Simulation summary

(001)-(2×1) surface of Ge, clean away from the reaction site, reaction Ga(CH3)2* → GaCH3* + CH3* (decomposition of an adsorbed fragment; the group's CH3 moves to a surface Ge atom that is three or more bonds from its site, and its Ga atom bonds to a surface Ge atom that is two bonds from its site) at the two atoms of one dimer (Ge-Ga(CH3)2 and Ge-CH3), 2.56 nm² cell by r2SCAN+rVV10 -> length of the new C-Ge bond in the product 1.98 Å, length of the new Ga-Ge bond in the product 2.53 Å